Simulation summary

According to r2SCAN+rVV10, RbKPb2As2 in P3m1 has a formation energy of -0.46 eV per atom.
At the r2SCAN+rVV10 level, a (100)-oriented Cs3SbS4·H2O surface in P21/c (S-terminated, with Cs beneath) shows a filled surface states above valence top of 0.27 eV and a tensile surface stress averaged over directions of 0.4 N/m.
At the r²SCAN level, the Hf–Cu complex (Hf_Si–Cu_i) in quartz (silicon(IV) oxide) in P3221 (remark: the host may rearrange around Hf_Si–Cu_i(-1)) shows a transition level above valence band (+1/-1) of 4.58 eV.
According to HSE, a Zn-vacancy complex (Zn_Si–V_Si) in diamond cubic elemental silicon has a binding energy (positive if they attract) (Fermi level at the valence band's top) of 2.13 eV, a binding energy (positive if they attract) (Fermi level at mid-gap) of 2.11 eV and a binding energy (positive if they attract) (between neutral defects) of 2.37 eV.
At the r2SCAN+rVV10 with HSE06 band edges level, a Se-on-Te antisite defect (Se_Te) in ordered CdTe0.25Se0.75 in R3m (in the growth that favours it most) (remark: Its formation energy is below zero at every Fermi level, so either the crystal takes up this defect in bulk, or a competing phase that would limit it isn't listed) shows a formation energy with Fermi level at valence band top (charge +1) of 0.34 eV and a formation energy with Fermi level at valence band top (charge 0) of -0.13 eV.
According to HSE, a Sb atom occupying a Ge lattice site (Sb_Ge) in Ca2GeSiN4 in I-4 has a transition level above valence band (+1/-1) of 3.13 eV and a transition level below conduction band (+1/-1) of 1.88 eV.
According to r2SCAN+U, a (10-11)-oriented SrMgCoF6 surface in P-31c (F-terminated, with SrF (out of SrF2) and Co beneath and, on the other side, terminated by F (out of SrF2), with Co and F beneath) has a mean surface energy of 0.72 J/m², a filled surface states above valence top of 0.30 eV, an empty surface states below conduction bottom of 0.52 eV and a mean tensile surface stress averaged over directions of 0.1 N/m.
According to r²SCAN, PdF2 in Pa-3 has a magnetic moment of 0.00 μB per atom.
At the r2SCAN+rVV10 with HSE06 band edges level, interstitial As (As_i) in orpiment (arsenious sulfide) in P21/c (in the growth that favours it most) (remark: further charges may be stable; From another starting structure this defect rearranged the whole cell, so a lower form exists, its energies are upper limits, and its levels may be wrong) shows a formation energy with Fermi level at valence band top (charge +3) of -0.70 eV, a formation energy with Fermi level at valence band top (charge +2) of -0.08 eV, a formation energy with Fermi level at valence band top (charge +1) of 0.74 eV and a formation energy with Fermi level at valence band top (charge 0) of 3.27 eV.
According to r2SCAN+U, a (010)-oriented CeB2O4Cl surface in P-1 (Cl-terminated, with Ce, O and O beneath) has an outer atoms move out from slab middle (Cl) of 0.33 Å.
At the r²SCAN level, the (100) surface of Nd2CdGe2 in P4/mbm (ending in Ge over Nd) shows a work function of 3.57 eV.
At the r2SCAN+rVV10 with HSE06 band edges level, S vacancy in BiSbS3 in Pnma (site 4c at 0.32 0.25 0.21, in the growth that favours it most) (remark: further charges may be stable) shows a formation energy with Fermi level at valence band top (charge +2) of -1.00 eV, a formation energy with Fermi level at valence band top (charge +1) of 0.32 eV and a formation energy with Fermi level at valence band top (charge 0) of 1.17 eV.
At the HSE level, a Sc-on-Ti antisite defect (Sc_Ti) in CaSc2TiO6 in R3 (remark: further charges may be stable) shows a transition level above valence band (+1/0) of 0.39 eV, a transition level below conduction band (+1/0) of 4.82 eV, a transition level above valence band (0/-1) of 0.74 eV and a transition level below conduction band (0/-1) of 4.47 eV.
At the r²SCAN level, a (001)-oriented CaY2O4 surface in Pnma (O-terminated, with O and Ca beneath) shows a surface energy of 0.91 J/m².
According to HSE, a (10-1)-oriented PbTi2O6 surface in C2/m (O-terminated, with O and Ti beneath, from the bulk band edges) has an electron affinity of 5.98 eV.
At the r²SCAN level, Ga on Al's site next to Ti on Al's site in alpha-Al2O3 in R-3c (remark: some electrons of Ga_Al(-2) may be the host's own) shows a binding energy (positive if they attract) (Ga_Al(-2) + Ti_Al(-1) → Ga_Al–Ti_Al(-3)) of -0.41 eV.